Calculated properties

Crystal & Case & Method & Remark & Orders of magnitude in uptake-rate ratio, TiN(100) over Si$_{3}$N$_{4}$, at 150 °C & Orders of magnitude in uptake-rate ratio, TiN(100) over Si$_{3}$N$_{4}$, at 250 °C \\
\hline
pristine TiN(100) compared to amorphous Si$_{3}$N$_{4}$ bearing NH$_{2}$ (4.3 nm⁻²) and NH (4.3 nm⁻²) & initial uptake of RuO4 after the inhibitor pyrrole (100 Pa; a layer with a one-molecule gap in each cell wherever it stays), precursor at 10 Pa & transition-state theory on rev-vdW-DF2//r²SCAN+rVV10 (no better than guessing on published processes) & this method missed its lab check on sticking probabilities; first steps on ideal surfaces, not a film's selectivity; one patch of a glass that a learned potential made; the slab has a lower form; this approach missed its lab check on selectivity; uptake on Si3N4 is rough; uptake on TiN(100) may be too high & 9.5 & 9.0 \\